At the PET-OMat-S (machine-learned potential) level, rhombohedral Be2Zn3S2Te3 (space group R3m) shows a lowest optical phonon at the zone centre (negative if imaginary) of 34.07 cm⁻¹. At the r2SCAN level, tetragonal MgHf2Au3 (space group P4/mmm) (P = 5 GPa) (remark: without LO-TO splitting) shows a top optical phonon of 256 cm⁻¹. At the PET-OMAD-S (machine-learned potential) level, rhombohedral Hf2In2N (space group R-3m) (remark: without LO-TO splitting) shows a top optical phonon of 513 cm⁻¹. At the r2SCAN level, BaSrHf2O6 (space group R3) shows a lowest optical phonon at the zone centre (negative if imaginary) of 103.4 cm⁻¹, a mean electronic relative permittivity of 3.733, a long-wavelength refractive index (mean over directions) of 1.932 and a birefringence (extraordinary less ordinary index) of -0.078. Measurements on Fe2B (Al2Cu type, I4/mcm) at ambient pressure find a saturation moment per atom of 1.28 μB (bulk magnetic measurements). According to v2-sregTM, tetragonal Fe2B (space group I4/mcm) (at 16 GPa) has a net moment of 1.29 μB per atom. At the r2SCAN+SOC level, kesterite Ag2ZnSnTe4 (ε_biax = +1.5% in the (001) plane) shows a calculated band gap of 0.21 eV. At the r2SCAN level, ScIn2YN4 (space group C2/m) shows a calculated smallest direct gap of 2.411 eV. According to PBEsol, monoclinic Mg3AsClI2 (space group Pm) (remark: doubtful) has a hole mass (harmonic mean over directions) of 0.504 m_e. According to r2SCAN+SOC, orthorhombic TaNb2C2 (space group Immm) has a volume of 13.0 Å³ per atom. At the PET-OMat-S (machine-learned potential) level, tetragonal Hf4CoP (space group I422) (remark: without LO-TO splitting) shows a top optical phonon of 327 cm⁻¹. According to HSE06, rhombohedral AgCuAl4 (space group R-3m) (remark: doubtful: it includes the strain energy of another functional's geometry) has an energy of formation of -0.07 eV per atom. At the PBEsol level, trigonal Sn3Sb2 (space group P-3m1) shows a density of states within about 0.2 eV of the Fermi level of 0.476 states/eV per atom, a Drude plasma energy (mean over directions) of 6.598 eV, a Drude plasma energy (in the basal plane) of 7.093 eV, a Drude plasma energy (along c) of 5.474 eV, a resistivity times mean free path, ρλ (mean over directions) of 11.63 10⁻¹⁶ Ω m² and a resistivity times mean free path, ρλ (in the basal plane) of 10.40 10⁻¹⁶ Ω m². At the PET-OMat-S (machine-learned potential) level, trigonal AgNiIn3 (space group P3m1) shows a lowest optical phonon at the zone centre (negative if imaginary) of 67.93 cm⁻¹. At the LDA (VWN) level, Ti2Au3 (space group C2/m) shows a net moment of 0.14 μB per atom. According to PET-MAD-S 1.6 (machine-learned potential), rhombohedral Lu2SbTe (space group R3m) has an elastic constant C44 of 51.84 GPa, a Poisson's ratio (Hill average) of 0.256, a longitudinal speed of sound in a polycrystal of 3.616 km/s, a transverse speed of sound in a polycrystal of 2.072 km/s and an elastic Debye temperature of 226.5 K. At the rVV10 level, monoclinic WV2S2Se4 (space group Cm) shows an energy of formation of -0.70 eV per atom.